We ran PBEsol on the (100) surface of Hf6CN5 (space group C2/m) (13.5 Å film) and found that its surface energy is 1.56 J/m².
When HfTiNi2GaBi (space group Fdd2, orthorhombic) is calculated with PBEsol, the direction-averaged hole mass mh (harmonic mean) is 0.769 m_e and the energy of mixing ΔE_mix (reference states: Hf2Ni2GaBi and Ti2Ni2GaBi, both in space group I-42d) is 8.505 meV atom⁻¹.
When SrCa2Mg9 (space group R-3m, rhombohedral) is calculated with HISS, the average DOS within approximately ±0.4 eV of the Fermi level is 0.487 states/eV per atom.
We ran LDA on the (010) face of Sc5BiTe4 (space group Immm, orthorhombic) (thickness t = 11.7 Å) and found that its average DOS within approximately ±0.2 eV of the Fermi level is 0.742 states/eV per atom.
When Zn(Hf)^0 in Hf2VZn (space group P4/mmm, tetragonal) (32-atom host supercell) is calculated with r2SCAN, the average DOS within approximately ±0.4 eV of the Fermi level is 0.717 states/eV per atom, the near-EF spin polarization is -24.71 %, the net magnetic moment of the simulation cell (spin only) is 17.63 μB and the maximum local spin moment is 2.075 μB.
When MgSc3Zn (space group Cmcm, orthorhombic) is calculated with PET-OMat-S (machine-learned potential), the B0 is 55 GPa.
When Ta(Zn) in B4 ZnO (1 in every 18 substituted) is calculated with r2SCAN, the unit cell dimension a is 3.294 Å, the cell length c is 5.299 Å, the average bond length at the dopant site (4 nearest neighbors) is 1.888 Å and the volumetric strain based on volume per atom is 4.738 %.
When As(Al)^0 (site 4 of 7) in InAl7P6As2 (space group Cm, monoclinic) (32-site supercell, all Δμ = 0 relative to the elemental phases) is calculated with LAK (remark: doubtful: it includes the strain energy of another functional's geometry), the formation enthalpy is 3.18 eV.
We ran rVV10 on Co2Te2ClBr (space group Pmm2, orthorhombic) and found that its near-EF spin polarization is -4.27 % and its maximum local spin moment is 0.079 μB.
When a neutral In-on-Mg antisite (13-fold site) in Mg6ZnIn2 (space group P-62m) (27-atom cell) is calculated with r2SCAN, the average DOS within approximately ±0.4 eV of the Fermi level is 0.369 states/eV per atom.
We ran r2SCAN+SOC on a neutral Ca vacancy (8-fold site) in Ca3YPt4 (space group I4/mmm) (32-atom cell, from the pure elements) (remark: doubtful: it includes the strain energy of another functional's geometry) and found that its formation enthalpy is 3.34 eV.
We ran vdW-DF3-opt1 on CaCu2Al3 (space group P6/mmm, hexagonal) and found that its calculated band-gap energy is 0.00 eV.
When the (100) face of Al6PAs5 (space group C2, monoclinic) (thickness t = 17.9 Å) is calculated with r2SCAN, the calculated direct gap Eg,dir is 1.346 eV.
When Zn(Al) in In3GaAl2Sb6 (space group P2, monoclinic) (1 in every 4 substituted) is calculated with r2SCAN, the substitutional energy is 0.56 eV.
We ran HSE06 on the (010) surface of ScZr4In (space group Cmmm) (7.1 Å film) (remark: doubtful: it includes the strain energy of another functional's geometry) and found that its surface energy is 2.13 J/m².
When V(Au)^0 (site 2 of 3) in Pd6Au5Al (space group Immm, orthorhombic) (24-atom host supercell) is calculated with r2SCAN, the mean outward relaxation of the nearest neighbours around the defect is -0.029 Å and the largest displacement of a host atom is 0.046 Å.
When Ba2NF (space group R-3m) is calculated with HSE06, the calculated direct gap Eg,dir is 1.907 eV.
When the (110) face of Mo4Cr (space group I4/m, tetragonal) (thickness t = 14.6 Å) is calculated with r2SCAN, the work function Φ is 3.96 eV.
When I(Br) (next to 2 Lu) in a sheet of LuScS2Br2 (1 in every 12 substituted) is calculated with r2SCAN+D3(BJ) (remark: doubtful: it includes the strain energy of another functional's geometry), the substitutional energy is 0.61 eV.
We ran HISS on the (010) face of YScO4 (space group Cm, monoclinic) (thickness t = 3.5 Å) and found that its EA is 1.53 eV.
When Zn substituting for Al (site 1 of 3) in TaRh4Al5 (space group P4/mmm) (1 in 20) is calculated with PBEsol, the average DOS within approximately ±0.4 eV of the Fermi level is 0.293 states/eV per atom.
When the (100) face of IrCo2Pt (space group P4/nmm, tetragonal) (thickness t = 3.7 Å) is calculated with PBEsol+DMFT, the largest paramagnetic-state d-shell local moment at long times is 1.418 μB, the largest instantaneous d-shell magnetic moment is 1.836 μB and the quasiparticle mass enhancement is 2.716.
When the (10-11) face of BaCaBiBr (space group R-3m, rhombohedral) (thickness t = 13.5 Å) is calculated with optB88-vdW (remark: doubtful: it includes the strain energy of another functional's geometry), the surface energy is 0.56 J/m².
When the (010) surface of InPd4Sb3 (space group Imm2) (16.8 Å film) is calculated with r2SCAN+SOC, the calculated band-gap energy is 0.00 eV.
When Ta2Pt2SiGe (space group Pm, monoclinic) is calculated with PBEsol, the B0 is 211 GPa.
We ran r2SCAN on ScInCrO6 (space group Fmm2) and found that its V/N is 12.0 Å^3/atom.
We ran r2SCAN on Ti2GeO6 (space group C2/c) and found that its calculated widest gap in the density of states around EF is 4.327 eV and its calculated energy of the lowest unoccupied state relative to the highest occupied state is 4.327 eV.
When Ta4TiC5 (space group R-3m, rhombohedral) is calculated with r2SCAN+SOC, the average DOS within approximately ±0.4 eV of the Fermi level is 0.296 states/eV per atom.
We ran HSE12s on Mg2AsSb3 (space group Cmc21) and found that its median optical transition energy is 2.650 eV.
We ran MS-B86bl on Lu(Sr) in SrWO4 (space group C2/c, monoclinic) (1 in every 4 substituted) (remark: doubtful: it includes the strain energy of another functional's geometry) and found that its substitutional energy is 1.55 eV.
We ran LDA on the (10-10) face of MgYAl (space group P-62m, hexagonal) (thickness t = 12.6 Å) and found that its average DOS within approximately ±0.2 eV of the Fermi level is 0.743 states/eV per atom.
When the (101) face of BaCo2B2 (space group I4/mmm, tetragonal) (thickness t = 13.7 Å) is calculated with mBEEF, the average DOS within approximately ±0.2 eV of the Fermi level is 0.409 states/eV per atom.